DFT results

- a Ga dangling bond (backed by three N) with Si in place of the Ga near the interface of Al2O3 on Al0.25Ga0.75N(0001), 0.8 Å into the Al0.25Ga0.75N from interface 1, the Ga face, (0001), of Al0.25Ga0.75N against Al2O3: HISS (remark: one site in one model; the defect moves or rebonds away from this site; its depth differs with its charge; a hybrid's energy for a metal is a doubtful reference; not checked against measurements) passivation reaction energy (negative if exothermic) exchanging atoms with Si and α-Ga (Fermi level at mid-gap of Al0.25Ga0.75N) -0.33 eV
- a Ga dangling bond (backed by two As and one O) with Si in place of the Ga near the interface of Al2O3 on cation-terminated In0.5Ga0.5As(001), 0.4 Å into the In0.5Ga0.5As from interface 1, the upper cation-terminated (001) face of In0.5Ga0.5As against Al2O3: HISS (remark: one site in one model; the defect moves or rebonds away from this site; a hybrid's energy for a metal is a doubtful reference; not checked against measurements) passivation reaction energy (negative if exothermic) exchanging atoms with Si and α-Ga (Fermi level at mid-gap of In0.5Ga0.5As) 0.90 eV